Computed values

compound & symmetry & case & theory & remark & result \\
\hline
Fe$_2$CoNi(11-20) surface & R3m, #160 & 7.4 Å slab & HSE06 & - & largest spin moment on one atom 3.320 μB \\
Bi$_2$Si$_3$O$_9$ & P6$_3$/m, #176 & Ir substitutional on Si, site fraction 1/6 & LDA & doubtful & calculated widest gap near the Fermi level 0.964 eV \\
Ag$_4$Al$_5$ & C2/m, #12 & neutral Ag-site vacancy (next to 4 Ag and 8 Al), cell size N$_{atoms}$ = 27 & LDA & - & density of states within about 0.4 eV of the Fermi level 0.317 states/eV per atom \\
columbium (Nb) & - & - & r2SCAN+SOC & - & density of states within about 0.4 eV of the Fermi level 1.418 states/eV per atom \\